Crystal & Space group & Case & Functional & Result \\
\hline
trigonal In3P2As & P3m1 & -0.5% biaxial strain in the (0001) plane & DFT (PBEsol) & E_strained − E_unstrained 0.558 meV/atom; mean biaxial stress (tension positive) -0.667 GPa \\
orthorhombic PbZrSr2O6 & Pmm2 & - & hybrid DFT (HSE06) & calculated direct band gap 2.789 eV \\